orthorhombic Sm2ZrS5 (Pnma) was studied in r2SCAN meta-GGA, where its shortest Zr–S distance equals 2.54 angstrom and its shortest Sm–S distance equals 2.86 angstrom.
Within r2SCAN+U, triclinic KFe(NO3)(PO4) (P-1) is found to have an enthalpy of formation of -1.73 eV/atom.
Within r2SCAN+rVV10, triclinic C18H16FNO2S2 (P-1) is found to have a C 2p electron count per atom (filled states) of 2.8, a VBM-referenced center of mass of the occupied C 2p partial DOS of -4.88 eV, a H 1s electron count per atom (filled states) of 0.7, a VBM-referenced center of mass of the occupied H 1s partial DOS of -5.51 eV, an O 2p electron count per atom (filled states) of 4.8 and a VBM-referenced center of mass of the occupied O 2p partial DOS of -3.50 eV.
Within HSE06 hybrid DFT, monoclinic Cu5Mn2O2(PO4)4 (C2) is found to have a calculated min. direct gap of 2.48 eV.
Within r2SCAN meta-GGA, orthorhombic NaAuSn (Pnma) is found to have an enthalpy of formation of -0.39 eV/atom.
Within r2SCAN+U+rVV10 shifted to the HSE06 gap, rhombohedral K3Na3MnBr8 (R-3m) is found to have a photon energy at which the direct absorption coefficient reaches 1 μm⁻¹ of 5.43 eV, a calculated absorption threshold measured from the band-gap energy of 0.64 eV, a photon energy at which the direct absorption coefficient reaches 10 μm⁻¹ of 5.84 eV, a direct optical absorption coefficient α at λ = 589 nm of 0.00 per μm and a maximum theoretical PV efficiency for a 0.5-micrometer-thick absorber (direct absorption only) of 0.0 %.
In3SnBi (P21/m) was studied in r2SCAN+rVV10, where its density of states at the Fermi level with spin-orbit coupling equals 0.39 per eV per atom.
Within r2SCAN meta-GGA, orthorhombic La3Ir5Al6 (Pmmn) is found to have a mean net atomic charge of La from Bader analysis of 1.47 e, a mean net atomic charge of Ir from Bader analysis of -2.94 e and a mean net atomic charge of Al from Bader analysis of 1.71 e.
Within r2SCAN meta-GGA, monoclinic CaTiOsO6 (C2) is found to have an average spin moment ms per Os site including the moments it induces of 2 μ_B.
Within r2SCAN meta-GGA, monoclinic ordered CaIrIn1.5Al0.5 (Cm) is found to have a ρλ along the worst axis of 34.1 ×10⁻¹⁶ Ω m².
tetragonal SrIr2Ga2B (P4/mmm) was studied in r2SCAN meta-GGA, where its B 2p electron count per atom (filled states) equals 2.4 and its B 2p-band center vs. EF (occupied states) equals -5.50 eV.
Within r2SCAN+rVV10, hexagonal Cs6ZnS4 (P6_3mc) is found to have an electric field gradient Vzz at Zn of 0.195 ×10²¹ V/m², an electric field gradient asymmetry η at the zinc nucleus of 0.00, a modulus of the zinc nuclear quadrupole coupling e²Qq/h of 0.575 MHz and a frequency of the uppermost Zn NQR line of 0.173 MHz.
orthorhombic cesium orthophosphate (Cs3PO4) (Pnma) was studied in r2SCAN shifted to the HSE06 gap, where its photon energy at which the direct absorption coefficient reaches 1 μm⁻¹ equals 5.83 eV, its calculated absorption threshold measured from the band-gap energy equals 0.64 eV, its photon energy at which the direct absorption coefficient reaches 10 μm⁻¹ equals 6.85 eV, its direct optical absorption coefficient α at λ = 589 nm equals 0.00 per μm and its maximum theoretical PV efficiency for a 0.5-micrometer-thick absorber (direct absorption only) equals 0.0 %.
Within r2SCAN meta-GGA, tetragonal CuZn2GeSe4 (I-42m) is found to have an electronic density of states at the Fermi level N(EF) of 0.46 per eV per atom.
Within r2SCAN+rVV10, triclinic C10H8CoN2O6V2 (P-1) is found to have an electron density-of-states effective mass of 11 m0, a conduction-band effective DOS at 300 K of 9.4e+20 cm^-3, a ΔE to next CB (same spin) of 0.05 eV, an effective hole mass of 29 m0, a mh* (DOS) of 12 m0 and a hole effective density of states (Nv) at 300 K of 1e+21 cm^-3.
Within r2SCAN+rVV10, tetragonal AgGa5Se8 (P-42m) is found to have an electric field gradient Vzz at Ag of -4.08 ×10²¹ V/m² and an electric field gradient asymmetry η at the silver nucleus of 0.00.